Calculated properties

Calculations on Si: silicon with 2 B and 1 N added, and 2 Si removed, in charge state −1, structure 3111c3 with r²SCAN yield a ΔE vs. initial structure of -2.42 eV.